[AM05] Be3Nb (space group R-3m, No. 166), W dopant on a Nb site (W_Nb) (16-fold site), site fraction 1/12 (remark: doubtful: it includes the strain energy of another functional's geometry): substitutional energy = -0.21 eV
[WC] trigonal barium disilicide: average DOS within approximately ±0.4 eV of the Fermi level = 0.324 states/eV per atom
[vdW-DF-C09] Ca2PtO4 (space group Pbam), (100) surface, 11.4 Å film (remark: doubtful: it includes the strain energy of another functional's geometry): E_surf = 2.27 J m-2
[r²SCAN] (010) Ag2SiSe3 surface (space group Cmc21, No. 36), thickness t = 10.8 Å: VBM depth below vacuum = 5.54 eV
[r2SCAN+D3(BJ)] VSn2TaSe8 (space group P2/m, No. 10), Sb dopant on a Se site (Sb_Se) (next to 1 Sn and 2 Ta), site fraction 1/16: average distance from the dopant site to its 3 nearest neighbors = 2.769 Å, change in cell volume per atom = 4.159 %
[GGA-PBEsol] (100) marcasite iron disulfide surface (space group Pnnm, No. 58), thickness t = 6.6 Å: work function φ = 4.85 eV
[LDA] TiCoAl4, (010) surface slab, ≈10-Å-thick layer, indices in the ordered crystal's lattice basis: work function φ = 4.40 eV
[rMS-RPBEl] Hf3Si2 (space group P4/mbm, No. 127), Zn dopant on a Si site (Zn_Si), site fraction 1/12: average DOS within approximately ±0.4 eV of the Fermi level = 0.680 states/eV per atom